## Ti2NbN2 [I4/mmm]
r2SCAN results
magnetization M: 0.0 μB per atom

## Zr2GaB2 [P-6m2]
PBE results
magnetization M: 0.0 μB per atom

## LuTh2Te7 [P2_1/m]
r2SCAN+rVV10 results
magnetization M: 0.0 μB per atom

## SiNF7 [R3m]
r2SCAN+rVV10 results
magnetization M: 0.0 μB per atom

## NaZn4Bi3 [R-3m]
PBE results
magnetization M: 0.0 μB per atom

## CsAsS2 [R3m]
r2SCAN results
magnetization M: 0.0 μB per atom

## Li5AlS4 [P2_1/m]
r2SCAN+rVV10 results
magnetization M: 0.0 μB per atom

## TiNi [I4/mmm]
r2SCAN results
magnetization M: 0.0 μB per atom

## BaTaSe3 [P6_3/mmc]
HSEsol results
magnetization M: 0.0 μB per atom

## As2O3 [Pnn2]
r2SCAN+D4 results
magnetization M: 0.0 μB per atom

## triclinic TlSbS2
PBE results
magnetization M: 0.0 μB per atom

## BaXeF8 [I-4]
r2SCAN results
magnetization M: 0.0 μB per atom